Calculated properties

Formula, System, Method, Remark, Activation barrier relative to the adsorbed state [eV], Energy of the transition state relative to the isolated reactants [eV], ETS − E_products(ads) [eV], Overall barrier including desorption (largest rise from any state to a later one) [eV]
amorphous SiO2 with 4.1 F per nm², "ligand transfer F* + SOCl2 → Cl* + SOFCl, which hands Cl to a top Si atom (originally bonded to 3 O and 1 F), 1.45 nm² cell", ωB97M-V//r2SCAN+rVV10, "r2SCAN+rVV10 missed its lab check on barriers; one patch of a glass that a learned potential made; the surface is metastable, as it has a lower form", 2.44, 1.95, 2.00, 2.44